DFT results

1. Ni4Cu2Ag2In3Sn in Imm2: SG4 (remark: doubtful: it includes the strain energy of another functional's geometry) mixing enthalpy with respect to Amm2 Ni2CuAgIn2 and Amm2 Ni2CuAgSn2 -11.80 meV per atom
2. Ni4Cu2Ag2InSn3 in Imm2: SG4 (remark: doubtful: it includes the strain energy of another functional's geometry) mixing enthalpy with respect to Amm2 Ni2CuAgIn2 and Amm2 Ni2CuAgSn2 -10.88 meV per atom